First-principles data

Q: What does PBEsol give for CoMn$_3$ in P4/nmm (remark: doubtful)?
A: The bulk modulus K is 242 GPa.

Q: What does MACE-MPA-0 (machine-learned potential) give for BaCuTeO6 in P-31c?
A: The bulk modulus K is 80 GPa.

Task: estimate the PBEsol result for Ru$_4$Co$_2$PdNi in Amm2.
Answer: bulk modulus K 274 GPa

Task: estimate the PBEsol result for Nb$_2$TaMo in Fm$\bar{3}$m.
Answer: bulk modulus K 213 GPa

Q: What does PET-MAD-S 1.6 (machine-learned potential) give for Pb$_2$BiSbTe$_5$ in P1?
A: The bulk modulus K is 21 GPa.

Task: estimate the SevenNet-l3i5 (machine-learned potential) result for ScNi$_6$Zn in P$\bar{6}$m2.
Answer: bulk modulus K 168 GPa

Q: What does PET-OMat-S (machine-learned potential) give for RuGe in P6/mmm?
A: The bulk modulus K is 168 GPa.

Task: estimate the CHGNet 0.3.0 (machine-learned potential) result for VIn$_2$AlO$_6$ in R3.
Answer: bulk modulus K 151 GPa

Q: What does EAM (force field) give for Fe$_5$Co$_5$PtNi in Imm2?
A: The bulk modulus K is 200 GPa.

Task: estimate the PBEsol result for ZrTa$_2$Fe$_3$ in P4/mmm.
Answer: bulk modulus K 208 GPa

Task: estimate the LDA result for TiMnS$_8$ in P422.
Answer: bulk modulus K 85 GPa

Task: estimate the PBEsol result for TlSe-type TlInS$_2$.
Answer: bulk modulus K 33 GPa